Computed values

CeNiBiH2 [P63/mmc] by r2SCAN => mass that the first step gives off as H2 0.49 %
Li2MgH4 [Cmmm] by r2SCAN => mass that the first step gives off as H2 4.78 %
KGeH2 [P1] by r2SCAN => mass that the first step gives off as H2 0.89 %
MgNi3H6 [R3] by r2SCAN => mass that the first step gives off as H2 1.46 %
Na3(BH4)2 [R-3m] by r2SCAN => mass that the first step gives off as H2 3.41 %
KAlH4 [P4/mmm] by r2SCAN => mass that the first step gives off as H2 2.16 %
LiCaNiH6 [F-43m] by r2SCAN => mass that the first step gives off as H2 0.90 %
Rb2LiRuH6 [P-3m1] by r2SCAN => mass that the first step gives off as H2 0.88 %
Sr2MgH6 [P-3m1] by r2SCAN => mass that the first step gives off as H2 0.98 %
Nb5H4 [I4/m] by r2SCAN => mass that the first step gives off as H2 0.07 %
NaSrNiH6 [F-43m] by r2SCAN => mass that the first step gives off as H2 0.29 %
LiBeH3 [C2] by r2SCAN => mass that the first step gives off as H2 5.31 %